Computed values

compound  symmetry  functional  theoretical band-gap energy [eV]  experiment
LaFe$_2$Si  P6$_3$/mmc  LAK  0.00  -
PtSn  Pm-3m  AM05  0.00  PtSn (B8_1, P63/mmc): band gap 0 eV (a metal, no gap)
RaAg$_2$SiTe$_4$  I222  SCAN  0.22  -
La$_2$S$_2$Te  I4/mmm  r²SCAN  1.62  -